Calculated properties

- Bi$_2$Mg$_4$O$_9$ (P$\bar{3}$c1, #165): r2SCAN+rVV10 D$_{calc}$ 6.41 g cm⁻³, E$_{compound}$ − E$_{competing}$ phases -8 meV/atom, cohesive energy (E$_{coh}$) 4.63 eV per atom
- TmCuMo2O8 (P2/c): r²SCAN D$_{calc}$ 6.47 g cm⁻³, E$_{compound}$ − E$_{competing}$ phases 12 meV/atom
- Fe5Pt4 (I4/mmm): r²SCAN D$_{calc}$ 14.18 g cm⁻³, E$_{compound}$ − E$_{competing}$ phases 61 meV/atom, cohesive energy (E$_{coh}$) 5.37 eV per atom, N(E$_F$) 0.59 per eV per atom
- AlOI (Pca2$_1$, #29): r2SCAN+rVV10 D$_{calc}$ 4.16 g cm⁻³, E$_{compound}$ − E$_{competing}$ phases 82 meV/atom, cohesive energy (E$_{coh}$) 4.79 eV per atom
- CdGa$_4$Sb$_4$S (I$\bar{4}$, #82): r²SCAN D$_{calc}$ 5.38 g cm⁻³, E$_{compound}$ − E$_{competing}$ phases 106 meV/atom, cohesive energy (E$_{coh}$) 2.80 eV per atom
- Er$_4$SiSe$_3$ (I4/mmm, #139): r2SCAN+rVV10 D$_{calc}$ 8.44 g cm⁻³, E$_{compound}$ − E$_{competing}$ phases -5 meV/atom, N(E$_F$) 0.31 per eV per atom
- Ni$_5$Pt$_2$ (C2/m, #12): r²SCAN D$_{calc}$ 13.45 g cm⁻³, E$_{compound}$ − E$_{competing}$ phases 17 meV/atom, cohesive energy (E$_{coh}$) 5.02 eV per atom, N(E$_F$) 1.06 per eV per atom
- Fe7Ge3 (C2/m): r2SCAN+rVV10 D$_{calc}$ 8.16 g cm⁻³, E$_{compound}$ − E$_{competing}$ phases 58 meV/atom, cohesive energy (E$_{coh}$) 4.69 eV per atom, N(E$_F$) 0.52 per eV per atom
- Mn$_5$Ga$_3$ (Cmmm, #65): r²SCAN D$_{calc}$ 7.10 g cm⁻³, E$_{compound}$ − E$_{competing}$ phases 25 meV/atom, cohesive energy (E$_{coh}$) 3.26 eV per atom, N(E$_F$) 0.58 per eV per atom
- CaLu$_2$O$_4$ (Pnma, #62): r²SCAN D$_{calc}$ 8.20 g cm⁻³, E$_{compound}$ − E$_{competing}$ phases 32 meV/atom, cohesive energy (E$_{coh}$) 6.80 eV per atom; vs expt.: density 8.09 g/cm³ (CaFe2O4 type, single crystal, X-ray diffraction)
- Cu$_{16}$CoGa$_{15}$Se$_{24}$S$_8$ (P1, #1): r²SCAN D$_{calc}$ 5.31 g cm⁻³, E$_{compound}$ − E$_{competing}$ phases 6 meV/atom, cohesive energy (E$_{coh}$) 3.62 eV per atom, N(E$_F$) 0.17 per eV per atom
- SrV$_3$O$_6$ (Immm, #71): r²SCAN D$_{calc}$ 4.98 g cm⁻³, E$_{compound}$ − E$_{competing}$ phases 159 meV/atom, cohesive energy (E$_{coh}$) 5.97 eV per atom
- Ti$_5$VC$_3$ (C2/m, #12): r²SCAN D$_{calc}$ 4.71 g cm⁻³, E$_{compound}$ − E$_{competing}$ phases 69 meV/atom, cohesive energy (E$_{coh}$) 6.34 eV per atom, N(E$_F$) 0.51 per eV per atom
- Mo3S3Cl (R-3): r²SCAN D$_{calc}$ 5.08 g cm⁻³, E$_{compound}$ − E$_{competing}$ phases 11 meV/atom, cohesive energy (E$_{coh}$) 4.73 eV per atom, N(E$_F$) 0.58 per eV per atom
- Be2PN3 (Cmc21): r²SCAN D$_{calc}$ 3.23 g cm⁻³, E$_{compound}$ − E$_{competing}$ phases -164 meV/atom, cohesive energy (E$_{coh}$) 5.39 eV per atom
- Ga$_2$GeTe (P$\bar{4}$m2, #115): r2SCAN+rVV10 D$_{calc}$ 5.40 g cm⁻³, E$_{compound}$ − E$_{competing}$ phases 10 meV/atom, cohesive energy (E$_{coh}$) 3.36 eV per atom
- Al2GeS (I-42d): r²SCAN D$_{calc}$ 3.02 g cm⁻³, E$_{compound}$ − E$_{competing}$ phases 41 meV/atom, cohesive energy (E$_{coh}$) 4.01 eV per atom
- Ho2GaSi (P21/m): r²SCAN D$_{calc}$ 7.99 g cm⁻³, E$_{compound}$ − E$_{competing}$ phases -14 meV/atom, N(E$_F$) 0.54 per eV per atom
- NiTi$_2$O$_5$ (Cmcm, #63): r2SCAN+U D$_{calc}$ 4.29 g cm⁻³, E$_{compound}$ − E$_{competing}$ phases 34 meV/atom
- K$_2$PtIn (P4/nmm, #129): r²SCAN D$_{calc}$ 4.30 g cm⁻³, E$_{compound}$ − E$_{competing}$ phases 28 meV/atom, cohesive energy (E$_{coh}$) 2.75 eV per atom, N(E$_F$) 0.47 per eV per atom
- Cs$_2$Pd(BrO$_3$)$_6$ (R$\bar{3}$, #148): r²SCAN D$_{calc}$ 4.07 g cm⁻³, E$_{compound}$ − E$_{competing}$ phases 264 meV/atom, cohesive energy (E$_{coh}$) 2.54 eV per atom
- Fe$_5$GaAl$_4$ (P4/mmm, #123): r²SCAN D$_{calc}$ 5.93 g cm⁻³, E$_{compound}$ − E$_{competing}$ phases 2 meV/atom, cohesive energy (E$_{coh}$) 4.28 eV per atom, N(E$_F$) 0.21 per eV per atom
- cubic Pb2MnWO6 (lead manganese tungstate) (Fm-3m, #225): r2SCAN+U D$_{calc}$ 9.36 g cm⁻³, E$_{compound}$ − E$_{competing}$ phases 44 meV/atom
- Ca3Rh4Ge4 (I-43m): r²SCAN D$_{calc}$ 6.32 g cm⁻³, E$_{compound}$ − E$_{competing}$ phases 19 meV/atom, cohesive energy (E$_{coh}$) 4.79 eV per atom, N(E$_F$) 0.38 per eV per atom
- Pd$_6$Ag$_5$Sn (Pmmm, #47): r²SCAN D$_{calc}$ 11.04 g cm⁻³, E$_{compound}$ − E$_{competing}$ phases 8 meV/atom, cohesive energy (E$_{coh}$) 3.72 eV per atom, N(E$_F$) 0.33 per eV per atom
- NaPr2MnTi2O9 (P1): r2SCAN+U D$_{calc}$ 5.66 g cm⁻³, E$_{compound}$ − E$_{competing}$ phases 22 meV/atom
- Mn5Ge (Cmmm): r²SCAN D$_{calc}$ 6.52 g cm⁻³, E$_{compound}$ − E$_{competing}$ phases 23 meV/atom, cohesive energy (E$_{coh}$) 3.42 eV per atom, N(E$_F$) 0.56 per eV per atom
- Cd$_2$ZnS$_3$ (Imm2, #44): r2SCAN+rVV10 D$_{calc}$ 4.66 g cm⁻³, E$_{compound}$ − E$_{competing}$ phases 11 meV/atom, cohesive energy (E$_{coh}$) 3.10 eV per atom
- HoCoGa3Ge (I4/mmm): r2SCAN+rVV10 D$_{calc}$ 8.53 g cm⁻³, E$_{compound}$ − E$_{competing}$ phases 125 meV/atom, N(E$_F$) 0.34 per eV per atom
- AgCuCdSiTe$_4$ (I$\bar{4}$, #82): r²SCAN D$_{calc}$ 5.75 g cm⁻³, E$_{compound}$ − E$_{competing}$ phases 10 meV/atom, cohesive energy (E$_{coh}$) 2.92 eV per atom
- Zr5BN4 (I4/m): r²SCAN D$_{calc}$ 6.92 g cm⁻³, E$_{compound}$ − E$_{competing}$ phases 20 meV/atom, cohesive energy (E$_{coh}$) 7.09 eV per atom, N(E$_F$) 0.26 per eV per atom
- Y$_5$BS$_4$ (I4/m, #87): r2SCAN+rVV10 D$_{calc}$ 4.67 g cm⁻³, E$_{compound}$ − E$_{competing}$ phases 6 meV/atom, cohesive energy (E$_{coh}$) 6.05 eV per atom, N(E$_F$) 0.27 per eV per atom